Computed values

Crystal, Space group, System, Functional, Lowest ω_opt(Γ) (< 0 if imaginary) [1/cm]
ordered Sn0.25Si0.75, "P3m1, trigonal", "+3.6% uniaxial strain along [1-100], other dimensions held", DFT-PBEsol, 66.18
O4SiTi, "C222_1, orthorhombic", -, rigid-ion Morse (force field), 19.14
Co-Ag compound Co2Ag, "I4/mcm, tetragonal", -, PET-OMat-S (machine-learned potential), -90.30
indium aluminum phosphide In2AlP3, "Imm2, orthorhombic", -, DFT-PBEsol, 68.34